| Crystal | Space group | Method | Optical reflectivity R at 450 nm [%] | Optical reflectivity R at 550 nm [%] | Optical reflectivity R at 633 nm [%] | Optical reflectivity R at 650 nm [%] |
|---|---|---|---|---|---|---|
| Ba2Sc2Sb2As | I4/mmm | r2SCAN+rVV10 | 41 | 38 | 37 | 37 |
| ScRuAl | I4mm | r2SCAN | 44 | 49 | 48 | 48 |
| potassium auride | Pm3̄m | r2SCAN | 36 | 34 | 31 | 30 |
| ZrNi2Al5 | I4/mmm | r2SCAN | 46 | 49 | 51 | 52 |